The (11-20) surface of MgCdSSe (space group R3m) (8.3 Å film) was studied in PBEsol, where its calculated electronic band gap equals 2.17 eV.
PbAl₂O₄ (space group Ama2) was studied in HSE06@PBE, where its calculated electronic band gap equals 5.20 eV.
Within PBEsol, Ta₃NbO₁₀ (space group Pm) is found to have a calculated electronic band gap of 2.84 eV.
Within PBE, the Al₂NP (112̄0) surface (space group R3m) (film thickness 7.0 Å) is found to have a calculated electronic band gap of 1.35 eV.
A 2D form of In₃GaSe₄ (space group Pm) (2L) was studied in HSE03, where its calculated electronic band gap equals 1.59 eV.
GaBAl₆N₈ (space group Pm) was studied in optB88-vdW, where its calculated electronic band gap equals 3.89 eV.
Within r²SCAN+rVV10, the SrCaO₂ (112̄0) surface (space group P6̄m2) (film thickness 8.5 Å) is found to have a calculated electronic band gap of 1.28 eV.
The (11-20) surface of Sc3AlN4 (space group R-3m) (4.7 Å film) was studied in HSE06, where its calculated electronic band gap equals 0.90 eV.